First-principles data

RPBE predicts that hafnium impurity at the CSL Σ3 (112)[1-10] symmetric tilt boundary in face-centred cubic rhodium (Γ = 1/0.71 atoms/nm²) (remark: only its sign in r2SCAN was checked against measurements) has a Δ(2γ_int) per solute atom in the Rice-Wang model, solute in the as-cleaved position (negative = embrittling) of 0.08 eV.

RPBE gives Au impurity at the bcc-Mo Σ13(431)[-111] STGB (Γ = 1/1.01 atoms/nm²) (remark: only its sign in r2SCAN was checked against measurements) a ΔW_sep per solute atom (Rice-Wang), solute at the most stable site of either fracture surface, negative for embrittlement of -1.46 eV.

GGA-PBEsol gives interfacial In at coincident Cu(111)/w-AlN(0001) (Al-terminated) (0.72 nm² of interface per solute atom, surface cell ratio 13:9, relative rotation 13.9°, residual AlN strain -2.2% / -2.2%) (remark: the same calculation in r2SCAN missed its lab check; an idealized interface, with no sites tried inside the AlN; the conductor would break within itself first; includes a transfer of charge that parted faces wouldn't have) a solute-induced change in the work of separation per solute atom in the Rice-Wang model, solute on the AlN side after fracture (negative = embrittling) of -0.66 eV.

r2SCAN meta-GGA predicts that B replacing Si at the CoSi2(111)/w-AlN(000-1) coincidence interface (Si-terminated CoSi2, N-terminated AlN) (1.10 nm² of interface per solute atom, surface cell ratio 9:13, relative rotation 13.9°, residual AlN strain 0.7% / 0.7%) (remark: this method missed its lab check; an idealized interface, with no sites tried inside the AlN; the conductor would break within itself first; includes a transfer of charge that parted faces wouldn't have) has a solute-induced change in the work of separation per solute atom in the Rice-Wang model, solute on the AlN side after fracture (negative = embrittling) of -2.60 eV and a solute-induced change in the work of separation per unit area, with the solute left on the AlN fracture surface of -0.38 J m-2.

RPBE predicts that the Mn_Mo substitutional defect at the (103) symmetric [010]-tilt grain boundary in C11b MoSi2 (Γ = 1/0.99 atoms/nm²) (remark: not checked against measurements) has a ΔW_sep per solute atom (Rice-Wang), solute at the most stable site of either fracture surface, negative for embrittlement of -0.78 eV.

RPBE gives Co at the Σ5 (001) twist grain boundary in fcc Ir (one solute atom per 0.74 nm²) (remark: only its sign in r2SCAN was checked against measurements) a ΔW_sep per solute atom (Rice-Wang), solute at the most stable site of either fracture surface, negative for embrittlement of 0.14 eV.

GGA-PBEsol predicts that interstitial boron at the coincidence boundary between B20-type CoSi(001) and the N-terminated TiN(111) surface (1.15 nm² of interface per solute atom, surface cell ratio 6:15, relative rotation 0°, residual TiN strain 1.5% / -2.4%) (remark: the same calculation in r2SCAN missed its lab check; an idealized interface, with no sites tried inside the TiN; the interface was relaxed in a higher electronic state) has a solute-induced change in the work of separation per solute atom in the Rice-Wang model, solute on the TiN side after fracture (negative = embrittling) of -1.76 eV.

GGA-PBEsol predicts that Al in place of Si at the Pnma-NiSi(010)/TaN(0001) coincidence interface, the latter Ta-terminated and WC-type (1.42 nm² of interface per solute atom, surface cell ratio 5:19, relative rotation 7.4°, residual TaN strain 3.5% / -3%) (remark: the same calculation in r2SCAN missed its lab check; an idealized interface, with no sites tried inside the TaN; the conductor would break within itself first) has a solute-induced change in the work of separation per solute atom in the Rice-Wang model, solute on the TaN side after fracture (negative = embrittling) of 0.64 eV.

RPBE predicts that interstitial O at the coincidence interface of C54 TiSi2(001) with bcc Ta(110) (one solute atom per 1.18 nm², matched at 6:15 surface cells, rotated by 10.7°, Ta strained by 1.6% and 0.2%, with a the shortest axis and c the longest) (remark: the same calculation in r2SCAN missed its lab check; an idealized interface, with no sites tried inside the Ta; the conductor would break within itself first) has a solute-induced change in the work of separation per solute atom in the Rice-Wang model, solute on the TiSi2 side after fracture (negative = embrittling) of -0.59 eV.

r2SCAN meta-GGA gives Re impurity at the Sigma 11 (113) symmetric tilt boundary about [1-10] in fcc Cu (Γ = 1/0.85 atoms/nm²) (remark: only its sign was checked against measurements) a Δ(2γ_int) per solute atom in the Rice-Wang model, solute in the as-cleaved position (negative = embrittling) of 1.16 eV and an areal change in separation energy caused by the solute, with no solute rearrangement to other sites on the fracture surface of 0.22 J m-2.

r2SCAN meta-GGA predicts that Ag at the (11-22)[1-100] symmetric tilt grain boundary of hcp Ru (Γ = 1/0.95 atoms/nm²) (remark: only its sign was checked against measurements; the host has moments that may be an artifact) has a Δ(2γ_int) per solute atom in the Rice-Wang model, solute in the as-cleaved position (negative = embrittling) of -1.70 eV and an areal change in separation energy caused by the solute, with no solute rearrangement to other sites on the fracture surface of -0.29 J m-2.

GGA-PBEsol gives Mn substituting for Mo at the coincidence interface of tetragonal MoSi2(110) with Ti(0001) (one solute atom per 0.71 nm², matched at 4:9 surface cells, rotated by 0.1°, Ti strained by 2.8% and 2.5%) (remark: the same calculation in r2SCAN missed its lab check; an idealized interface, with no sites tried inside the Ti; the conductor would break within itself first) a change in Griffith work of interfacial separation per solute atom (Rice-Wang, negative if embrittling), solute on the titanium fracture surface of 2.85 eV.